Simulation summary

At the DFT-r2SCAN level, the Al₂NdPt₃(101̄0) surface (P6/mmm, No. 191) shows a surface energy of 1.74 J/m².